compound  case  theory  remark  result
reconstructed C54 TiSi₂(001) slab with 7.7 S per nm² adsorbed  reaction H2S(g) → S(surface) + H2(g), 1.57 nm² cell  rev-vdW-DF2//r2SCAN+rVV10  not checked against measurements; a rebuilt layer, which a real surface needn't reach  average reaction energy from zero to this coverage -1.73 eV
Ag(111) + 20.8 H/nm² (adsorbed on the bare surface)  reaction H(g) → H(surface), 0.86 nm² cell  r2SCAN+rVV10  this method missed its lab check; a rebuilt layer, which a real surface needn't reach  average reaction energy from zero to this coverage -2.05 eV
initially unpassivated InP(110) with bromine adsorbed to an areal density of 5.4 atoms/nm²  reaction Br(g) → Br(surface), 1.47 nm² cell  RPBE//r2SCAN+rVV10  r2SCAN+rVV10 missed its lab check on metals; a rebuilt layer, which a real surface needn't reach  average reaction energy from zero to this coverage -2.35 eV
initially unpassivated GaAs(110) with oxygen adsorbed to an areal density of 4.4 atoms/nm²  reaction O(g) → O(surface), 1.35 nm² cell  HSE06//r2SCAN+rVV10  r2SCAN+rVV10 missed its lab check on metals; a rebuilt layer, which a real surface needn't reach  average reaction energy from zero to this coverage -5.12 eV
Nb(110) + 4.3 F/nm² (adsorbed on the bare surface)  reaction 1/2 F2(g) → F(surface), 0.92 nm² cell  RPBE//r2SCAN+rVV10  r2SCAN+rVV10 missed its lab check  average reaction energy from zero to this coverage -4.38 eV; mean energy of reaction for raising the coverage from 3.3 per nm² to this value -4.33 eV
(2×1)-reconstructed Ge(100) with one H on every dimer atom after H→Br exchange of 6.3 per nm²  reaction H(surface) + 1/2 Br2(g) → Br(surface) + 1/2 H2(g), 1.28 nm² cell  r2SCAN+rVV10  this method missed its lab check on metals  average reaction energy from zero to this coverage -1.33 eV
initially bare AlN(10-10), after adsorbing 8.6 Cl per nm²  reaction Cl(g) → Cl(surface), 0.93 nm² cell  rev-vdW-DF2//r2SCAN+rVV10  not checked against measurements; a rebuilt layer, which a real surface needn't reach  average reaction energy from zero to this coverage -3.22 eV
initially bare Rh(111), after adsorbing 5.4 O per nm²  reaction O(g) → O(surface), 0.75 nm² cell  rev-vdW-DF2//r2SCAN+rVV10  r2SCAN+rVV10 missed its lab check; r2SCAN+rVV10's magnetism here may be an artefact  average reaction energy from zero to this coverage -5.16 eV